Computed values

Formula & Space group & System & Functional & Remark & Result \\
\hline
bare Ru(0001) & - & reaction [CH3S]* + Ru(EtCp)2 → EtCp* + [CH3S]Ru(EtCp) (Ru(EtCp)2 = bis(ethylcyclopentadienyl)ruthenium) at a full inhibitor layer of methanethiol (bound by MeSH → CH3S* + ½ H2; 6.3 per nm²), 1.57 nm² cell & rev-vdW-DF2//r2SCAN+rVV10 & not checked against measurements & reaction energy (from the separated reactants to the separated products) 3.61 eV \\
Ga vacancy with added H near the interface of amorphous Al₂O₃ on amorphous InGa₃Zn₂O₈ & - & 2.2 Å into the amorphous InGa3Zn2O8 from interface 1 & HSE06 & one site in one model & net spin moment (charge state +2) 2 μB; length of the H atom's shortest bond, to O (charge state +2) 0.973 Å; intrinsic atomic orbital (IAO) charge of the H atom (charge state +2) 0.38 e; largest Hirshfeld spin of one atom, on O (charge state +2) 0.96 μB \\
bare (001) surface of monoclinic HfO₂ & - & etch step Br2(g) → Br (on 1 Hf and 1 O) + Br (on 2 Hf) (Br2 breaking its Br-Br bond), 1.06 nm² cell & r2SCAN+rVV10 & the surface is metastable, as it has a lower form & zero-point correction to the adsorption energy before reaction 0.02 eV; zero-point correction to the reaction energy (from the separated reactants to the product) 0.02 eV \\
unsupported (001) slab of rutile TiO₂ (space group P42/mnm) containing 10 cation layers & - & at +2% biaxial strain, bare & r2SCAN+rVV10 & not checked against measurements & mean bond length of O bound to 2 cations (at the face with the lower vacuum level) 1.87 Å; mean Bader charge of O bound to 2 cations (at the face with the lower vacuum level) -1.14 e; mean bond length of O bound to 3 cations (at the face with the lower vacuum level) 1.97 Å; mean Bader charge of O bound to 3 cations (at the face with the lower vacuum level) -1.13 e \\
antipolar orthorhombic (Pbca) Hf0.5Zr0.5O2 with Ge on 6.25% of the cation sites & - & clamped to the polar phase's (111) plane at -1% biaxial strain, in its own lowest orientation, one quasi-random Hf15Zr15Ge2O64 cell & PBEsol & not checked against measurements & energy relative to the polar Pca21 film 0.2 meV per formula unit \\
InGaZnO₄ in the amorphous state & - & Ga atom (bonded to 5 O; 2.46 Å from the defect) at interstitial H (charge -1; as a hydroxyl; nearest metals Zn at 2.4 Å, Ga at 2.5 Å, Ga at 2.7 Å, Zn at 2.9 Å and Zn at 2.9 Å) & HSE06 on r2SCAN geometries & such values missed their lab check; a learned potential made the glass; it may ionize in a larger cell; metals trap two of the electrons, and in HSE06 such forms are almost never as stable as charge +1 & quadrupole coupling C_Q of ⁷¹Ga -16.0 MHz \\
orthorhombic Si₂N₂O & Cmc2₁ & H interstitial next to antisite N on the O sublattice, charge -1, spin 1/2, about Cs symmetry, nucleus: N with 1 H at 1.03 Å and 2 Si at 1.70 Å, part of the defect, 1.7 Å from the atom with the most spin & HSE06 & this charge is never the stable one & isotropic ¹⁴N hyperfine coupling a 108 MHz; axial ¹⁴N hyperfine coupling b (A∥ = a + 2b) -0.43 MHz; quadrupole coupling eQVzz/h of ¹⁴N 2.72 MHz; field-gradient asymmetry η 0.61; net spin on the atom (in its Voronoi cell) 0.072 electrons; net s spin on the atom (in its PAW sphere) 0.032 electrons \\
Rh & Fm-3m & free-standing 0.76 nm thick (100) film, 4 atomic layers, with 6.9 Cl atoms/nm² adsorbed in an ordered layer on the top face, 300 K, current along [001] & PBEsol on rescaled r2SCAN geometries & not checked against measurements; for the clean film: functionals differ widely on its moments & ratio to the clean film's ballistic conductance (along the same crystal direction) 0.608 \\
gas-phase reaction P(CF3)3 → P(CF3)2 + CF3 & - & - & ωB97M-V//PBE0-D3(BJ) & - & bond dissociation enthalpy at 298 K 297.4 kJ/mol; Gibbs energy of reaction at 298 K and 1 bar 238 kJ/mol; Gibbs energy of reaction at 500 K and 1 bar 196 kJ/mol; Gibbs energy of reaction at 700 K and 1 bar 155 kJ/mol \\
reaction MoBr₄(g) + 8 SiH₃Cl(g) → MoSi₂(s) + 2 SiBr₂(g) + 4 SiCl₂(g) + 12 H₂(g) & - & - & ωB97M-V with measured sublimation enthalpies and rev-vdW-DF2's formation energy of the solid & this method missed its lab check & reaction enthalpy at 298 K 3.30 eV \\
bare RuAl (110) substrate & - & N atom (bonded to O and Co, and to 2 Ru and Al of the surface) of intact adsorbed Co(CO)3(NO), coverage 1.00 per nm² & r2SCAN ΔSCF on r2SCAN+rVV10 geometries & not checked against measurements; at best metastable, as a reacted form is lower & core-level N 1s binding-energy shift (relative to N bonded to O and Co in gaseous Co(CO)3(NO), after adding the adsorbate-free surface's work function) -4.30 eV; initial-state part of the N 1s shift (relative to N bonded to O and Co in gaseous Co(CO)3(NO), after adding the adsorbate-free surface's work function) -1.16 eV; final-state (screening) part of the N 1s shift (relative to N bonded to O and Co in gaseous Co(CO)3(NO), after adding the adsorbate-free surface's work function) -3.14 eV \\
diamond cubic Si & - & substitutional K impurity & r2SCAN & - & distance from the K atom to its nearest neighbour, Si (charge 0) 2.77 Å; displacement of the K atom from the lattice site (charge 0) 1.29 Å; distance from the K atom to its nearest neighbour, Si (charge -1) 2.77 Å; displacement of the K atom from the lattice site (charge -1) 1.31 Å \\